Task: estimate the TASK result for the (110) surface of Al2AsSb (Amm2) (7.7 Å film).
Answer: N(E) within ~0.2 eV of EF 0.112 states/eV per atom

Q: What does TM give for a film with its surfaces parallel to the (110) planes of In5AgMg4 (thickness ≈ 9 Å) (remark: doubtful)?
A: The N(E) within ~0.2 eV of EF is 0.502 states/eV per atom.

Q: What does hybrid DFT (HSE06) give for a (11-20)-oriented ZnCuPt2Sc4 surface (R-3m) (11.5 Å thin film)?
A: The N(E) within ~0.2 eV of EF is 0.543 states/eV per atom.

Q: What does vdW-DF2 give for a (11-20)-oriented Cu3PtCo3 surface (R3m) (5.1 Å thin film)?
A: The N(E) within ~0.2 eV of EF is 1.059 states/eV per atom and the maximum local spin moment is 1.857 μ_B.

Q: What does PBEsol+D3(BJ)-ATM give for a (100) film of Zr2AlSi2 (about 8 Å thick (on the ordered crystal's own axes), with Sn for the outermost Al)?
A: The N(E) within ~0.2 eV of EF is 0.439 states/eV per atom.

Task: estimate the DFT (LDA) result for the (100) surface of SrIrCoB2 (I-4m2) (3.7 Å film) (remark: doubtful).
Answer: N(E) within ~0.2 eV of EF 0.564 states/eV per atom

Task: estimate the hybrid DFT (HSE06) result for a (010)-oriented Ga2Zn6Mg surface (Immm) (3.7 Å thin film).
Answer: N(E) within ~0.2 eV of EF 0.489 states/eV per atom

Task: estimate the hybrid DFT (HSE06) result for a (100)-oriented Ga2BaSi2 surface (Cmcm) (8.5 Å thin film).
Answer: N(E) within ~0.2 eV of EF 0.151 states/eV per atom

Q: What does r2SCAN+D3(BJ) give for an ultrathin sheet of Sn2NbS6 (P-31m) (1 ML)?
A: The N(E) within ~0.2 eV of EF is 0.226 states/eV per atom.

Task: estimate the DFT (LDA) result for Co2VSi3 (R3m).
Answer: N(E) within ~0.2 eV of EF 0.469 states/eV per atom

Task: estimate the DFT-PBEsol result for a (001)-oriented HfB surface (Cmcm) (9.6 Å thin film).
Answer: N(E) within ~0.2 eV of EF 0.723 states/eV per atom

Q: What does vdW-DF give for a (110)-oriented Pd2B surface (Pnnm) (10.4 Å thin film)?
A: The N(E) within ~0.2 eV of EF is 0.291 states/eV per atom.